| Crystal | System | Theory | Remark | Nuclear quadrupole coupling constant C_Q of ¹⁷O [MHz] |
|---|---|---|---|---|
| InGaZnO₄ in the amorphous phase | O atom (bonded to 1 In, 1 Ga and 2 Zn; to 1 In, 2 Ga and 1 Zn without the defect; 2.34 Å from the defect) at an O vacancy holding one H (charge -1; as H on metal; the missing O was bonded to 1 In, 1 Ga and 2 Zn; nearest metals Zn at 1.9 Å, Zn at 2.1 Å, In at 2.7 Å, Ga at 2.7 Å and Zn at 3.1 Å) | HSE06 on r²SCAN geometries | such values missed their lab check; a learned potential made the glass; metals trap two of the electrons, and in HSE06 such forms are almost never as stable as charge +1 | 3.61 |